DFT results

## Cd$_{8}$S$_{4}$SeTe$_{3}$ in P1, neutral selenium antisite on the sulfur site (Se$_{\mathrm{S}}$) (site 3 of 4), 32-atom supercell
MGGAC results
calculated maximum bandgap in the neighbourhood of the Fermi energy: 1.272 eV
calculated ε(lowest unoccupied) − ε(highest occupied): 1.272 eV

## Mg2PbMnO6 in R3, Sb substituting for Mg (site 1 of 2), 1 in 8
r2SCAN meta-GGA results
remark: doubtful: the moment doesn't fit the electron count, so bands are partly filled on this k-mesh
net μ$_{spin}$ per cell: 12.78 Bohr magnetons
largest local spin magnetic moment μ$_{spin}$: 2.922 Bohr magnetons

## Zr$_{3}$Ru$_{3}$Ge$_{2}$Si in P$\bar{6}$2m
HISS results
mean density of states in a window of roughly ±0.4 eV centred on E$_{F}$: 0.306 states/eV per atom

## MgHgZnS$_{3}$ in C2, substitutional bismuth impurity at the mercury site (Bi$_{\mathrm{Hg}}$), site fraction 1/5
DFT (PBEsol) results
remark: doubtful: it relaxed to a cell whose proportions differ from the given one's by over 8%
energy of substitution: 1.53 eV

## ScInMn2O6 in R3, Ga substituting for In, 1 in 4
r2SCAN meta-GGA results
lattice parameter a: 5.203 angstrom
unit cell dimension c: 13.93 angstrom
mean distance between the dopant and its 6 nearest neighbours: 2.059 angstrom
per-atom volume change ΔV/V$_{0}$: -1.512 %

## Sr$_{8}$Ag(100) surface in I4/mmm, thickness t = 13.7 Å
HSE06 hybrid DFT results
work function Φ: 2.56 eV

## Zr$_{2}$V$_{3}$IrGa$_{2}$ in Imm2
DFT (PBEsol) results
mean density of states in a window of roughly ±0.4 eV centred on E$_{F}$: 1.042 states/eV per atom
spin polarisation in the vicinity of the Fermi level: 3.48 %
largest local spin magnetic moment μ$_{spin}$: 0.874 Bohr magnetons
ΔH$_{mix}$ relative to Zr$_{5}$IrGa$_{2}$ (I4/mmm) and V$_{5}$IrGa$_{2}$ (I4/mmm): 119.5 meV per atom

## Ca$_{6}$HfO$_{8}$ in Fm$\bar{3}$m
r2SCAN meta-GGA results
compression modulus: 110 GPa

## Co$_{2}$Ga$_{3}$ in P$\bar{3}$m1, neutral gallium self-interstitial (Ga$_{\mathrm{i}}$), Ga-rich limit, 30-atom supercell
r2SCAN meta-GGA results
defect formation energy: 0.15 eV

## InSbS$_{3}$ in C2/m
r²SCAN+D3(BJ) results
calculated direct gap E$_{g}$,dir: 1.550 eV

## Co$_{2}$Al$_{3}$Si in Fd$\bar{3}$m
PBEsol+DMFT results
largest screened d-shell local moment in the paramagnetic phase: 0.059 Bohr magnetons
largest equal-time local magnetic moment of any d shell: 1.311 Bohr magnetons

## HfNb$_{2}$TiO$_{8}$ in Pm
DFT-LDA results
mean density of states in a window of roughly ±0.4 eV centred on E$_{F}$: 0.240 states/eV per atom